DFT results

crystal	space group	system	method	remark	result
Si$_2$CN$_4$	Aea2, no. 41	$\mathrm{Ta_{C}}$ center	DD-RSH-CAM	-	shortest Ta–N separation, defect charge +2 1.75 Å; displacement of Ta from the lattice site in charge state +2 1.97 Å; shortest Ta–N separation, defect charge +1 1.77 Å; displacement of Ta from the lattice site in charge state +1 1.20 Å; shortest Ta–N separation, defect charge -1 1.83 Å; displacement of Ta from the lattice site in charge state -1 1.21 Å
c-BN	-	$\mathrm{Ta_{i}}$ center	DD-RSH-CAM	the guest may have taken a host atom's site	shortest Ta–N separation, defect charge +3 1.84 Å; shortest Ta–N separation, defect charge 0 1.86 Å